the gas-phase reaction ZnCl2(PMe3) → ZnCl2 + PMe3 was studied in CCSD(T)//PBE0-D3(BJ) (remark: not checked against measurements), where its bond dissociation energy at 298 K (as an enthalpy) equals 97.9 kJ/mol.

the gas-phase reaction InH2(OiPr) → InH2 + OiPr was studied in r2SCAN-D4//PBE0-D3(BJ) (remark: not checked against measurements), where its bond dissociation energy at 298 K (as an enthalpy) equals 313.9 kJ/mol.

the gas-phase reaction Mo(CO)6 → Mo(CO)5 + CO was studied in ωB97M-V//PBE0-D3(BJ) (remark: this method missed its lab check), where its bond dissociation energy at 298 K (as an enthalpy) equals 154.9 kJ/mol, its Gibbs free energy change of the reaction at 298 K and 1 bar equals 105 kJ/mol, its Gibbs free energy change of the reaction at 500 K and 1 bar equals 70 kJ/mol and its Gibbs free energy change of the reaction at 700 K and 1 bar equals 35 kJ/mol.

the gas-phase reaction AlEt2 → AlEt + Et was studied in ωB97M-V//PBE0-D3(BJ) (remark: not checked against measurements), where its bond dissociation energy at 298 K (as an enthalpy) equals 155.1 kJ/mol, its Gibbs free energy change of the reaction at 298 K and 1 bar equals 103 kJ/mol, its Gibbs free energy change of the reaction at 500 K and 1 bar equals 66 kJ/mol and its Gibbs free energy change of the reaction at 700 K and 1 bar equals 29 kJ/mol.